According to Eliashberg theory (on r2SCAN's linear response, with PBEsol's spin-orbit correction), rhombohedral Sc3Te4 (No. 160) has a Sommerfeld coefficient γ in r2SCAN, with any correction for spin-orbit coupling of 7.69 mJ/(mol K²), a superconducting temperature by anisotropic Eliashberg theory in r2SCAN, with any correction for spin-orbit coupling of 0.0 K, an electron-phonon coupling λ of 0.33, a superconducting temperature by isotropic Eliashberg theory of 0.0 K, a product of λ and the phonons' mean square energy in r2SCAN, with any correction for spin-orbit coupling of 92 meV² and a logarithmic mean energy of the phonons that couple in r2SCAN, with any correction for spin-orbit coupling of 13.8 meV.